DFT results

compound	space group	system	functional	remark	result
TaWSi$_4$	P-1	-	DFT-PBEsol	-	volume 13.9 Å³ per atom
ordered In$_{0.5}$Al$_{0.5}$As	Ima2	neutral $\mathrm{v_{Al}}$ defect (site 2 of 2), 32 atoms per supercell, pure elements as reference	r²SCAN+rVV10	doubtful: it includes the strain energy of another functional's geometry	formation energy 4.42 eV
KH$_2$OBr$_3$	Pc	-	DFT-PBEsol	-	mean distance from Br to its 2 nearest neighbours 2.513 Å
hafnium orthosilicate (HfSiO$_4$)	Cmmm	(010) face, 9.8 Å thick film	HSE06@PBE	-	electron affinity 5.10 eV